With DFT (r2SCAN), we obtain for Ti8C2N3 (C2/m) a formation enthalpy of -1.32 eV/atom.

With DFT (r2SCAN), we obtain for Naᵢ migration in bulk 2H-WS₂ (P6₃/mmc) (q=+1) (remark: r2SCAN's barrier changed by -0.16 eV from the smaller supercell to the larger, so it may not be converged in the cell's size) a migration barrier in the (0 0 1) plane of 1.27 eV.

Calculations on a (110)-oriented surface of ZnBeS₂ (Pna2₁) (terminated by S over Be, from the bulk band edges) with hybrid DFT (HSE06) yield an IP of 6.90 eV.

Calculations on N incorporated on the O sublattice in SrSeO₃ (P2₁/m) (2e site (0.83, 0.25, 0.89)) with hybrid DFT (HSE06) yield a (+/0) CTL above the VBM of 1.81 eV, a (+/0) CTL below the CBM of 3.34 eV, a (0/−) CTL above the VBM of 2.10 eV and a (0/−) CTL below the CBM of 3.05 eV.

With r2SCAN with HSE06 band edges, we obtain for Fe incorporated on the Zn sublattice in NaZnP (P4/nmm) (growth conditions giving the lowest defect formation energy) an E_form at the VBM (q = +2) of 0.88 eV, an E_form at the VBM (q = +1) of 0.13 eV, an E_form at the VBM (q = 0) of 0.64 eV, an E_form at the VBM (q = -1) of 1.86 eV and an E_form at the VBM (q = -2) of 4.09 eV.

Calculations on Ga vacancy in CsGaSe3 (P21/c) with hybrid DFT (HSE06) yield a (+/−) CTL above the VBM of 1.03 eV and a (+/−) CTL below the CBM of 1.70 eV.

With r2SCAN+rVV10, we obtain for a (100)-oriented surface of CsCl-type ThBi (terminated by a half layer of Th over Bi) a Δz of surface Th (positive away from the slab center) of -0.66 angstrom.

Calculations on a Te antisite on the P site in CuIn₃P₂Te₂ (P-4m2) (growth conditions giving the lowest defect formation energy) with r2SCAN+rVV10 with HSE06 band edges yield an E_form (E_F at midgap) of 0.44 eV.

With DFT (r2SCAN), we obtain for the (101) surface of Sc3MgIn4 (I4/mmm) (ending in half a plane of Mg over In) a sphere-integrated magnetisation of the outermost scandium atoms of 0.15 Bohr magnetons.

With hybrid DFT (HSE06), we obtain for a random alloy of Gd0.75Bi1.25Sn2O7 (Fd-3m) (remark: The cell didn't keep the structure that is given, since the atoms of one kind of site moved 0.27 Å together, so its values are those of a distorted form) a theoretical band gap E_g of 4.34 eV.

Calculations on the (100) surface of BaCuScS3 (Cmcm) (ending in BaCuScS3 over BaCuScS3, from the bulk band edges) with DFT (r2SCAN) yield an IP of 4.02 eV.

With r2SCAN+rVV10 with HSE06 band edges, we obtain for a vacancy on the S sublattice in bismuthinite (Bi₂S₃) (Pnma) (4c (0.21, 0.25, 0.31)) (remark: further charges may be stable) a (2+/0) CTL above the VBM of 1.55 eV and a (2+/0) CTL below the CBM of 0.44 eV.